{"formula": "CsGe6Nb24Te24", "sg": "P4/m", "xc": "r2SCAN+rVV10", "density [g/cm³]": 6.08, "energy above competing phases [meV/atom]": 7, "cohesive energy [eV/atom]": 5.12, "states at Fermi level [per eV per atom]": 0.13}
{"formula": "HfLuN2", "sg": "R-3m", "xc": "DFT-PBEsol", "theoretical band gap [eV]": 0.00}
{"formula": "VSbO5", "sg": "Cc", "xc": "r2SCAN+U", "density [g/cm³]": 5.51, "energy above competing phases [meV/atom]": 37}
{"formula": "CaHf8S24Sn7", "sg": "Pm", "xc": "r2SCAN+rVV10", "bulk modulus [GPa]": 37}
{"formula": "Ga2NaPt", "sg": "R-3m", "xc": "DFT-r2SCAN", "volume [Å³ per atom]": 19.1}
{"formula": "La2Ru3Ta", "sg": "R-3m", "xc": "r2SCAN+rVV10", "volume [Å³ per atom]": 19.8}
{"formula": "C3Hf2NSc2", "sg": "R-3m", "xc": "DFT-r2SCAN", "shear modulus [GPa]": 145, "Young's modulus [GPa]": 354}
{"formula": "BiGaO8Sn2", "sg": "Immm", "xc": "DFT-r2SCAN", "theoretical band gap [eV]": 0.47}
{"formula": "Pt3In2", "sg": "P63/mmc", "xc": "DFT-r2SCAN", "shear modulus [GPa]": 64, "Young's modulus [GPa]": 166}
{"formula": "LiTb4Ni", "sg": "Cmc21", "xc": "DFT-r2SCAN", "remark": "4f moments left out", "magnetic moment [μB per atom]": 0.05}
{"formula": "CuNi2Si", "sg": "I4/mmm", "xc": "DFT-r2SCAN", "formation energy [eV per atom]": -0.34}
{"formula": "CoGa6Sr", "sg": "P4/mmm", "case": "(100) slab, nonmagnetic calculation", "xc": "DFT-r2SCAN", "surface energy [J/m²]": 0.96}
{"formula": "N4Ti5Zr", "sg": "C2/m", "case": "(100) slab", "xc": "DFT-r2SCAN", "remark": "on the Ti2N side of (100), nearest to Ti", "barrier to splitting adsorbed H2O in r2SCAN [eV]": 0.15, "transition-state energy for splitting H2O in r2SCAN [eV]": -0.71}
{"formula": "As5Hf4Si3", "sg": "Pm", "xc": "DFT-r2SCAN", "bulk modulus [GPa]": 126}
{"formula": "GePtY2", "sg": "Amm2", "xc": "DFT-r2SCAN", "bulk modulus [GPa]": 97}
{"formula": "Ge3O8Si", "sg": "C2/m", "case": "(001) slab", "xc": "DFT-r2SCAN", "surface energy [J/m²]": 1.21}
{"formula": "O5Sr2Zn3", "sg": "Immm", "case": "(001) slab", "xc": "DFT-r2SCAN", "surface energy [J/m²]": 1.03}
{"formula": "B3GeO7Rb", "sg": "Pna2_1", "xc": "DFT-r2SCAN", "magnetic moment [μB per atom]": 0.00}
{"formula": "PtGe5As2", "sg": "P-1", "case": "(-111) surface", "xc": "r2SCAN+rVV10", "surface energy [J/m²]": 1.03}
{"formula": "BiKSe2", "sg": "Fd-3m", "case": "(100) slab", "xc": "r2SCAN+rVV10", "surface energy [J/m²]": 0.30}
{"formula": "AlCa2LiMg2N4", "sg": "P2_1/c", "xc": "DD-r2SCANH", "theoretical band gap [eV]": 4.45}
{"formula": "KN2O2Zr3", "sg": "P-3m1", "xc": "DFT-r2SCAN", "remark": "the magnetic order is undecided", "magnetic moment [μB per atom]": 0.09}
{"formula": "Hf3OZn", "sg": "Cmcm", "xc": "DFT-r2SCAN", "formation energy [eV per atom]": -1.23}
{"formula": "NaSr5GeSe5", "sg": "Cm", "xc": "DFT-r2SCAN", "formation energy [eV per atom]": -1.98}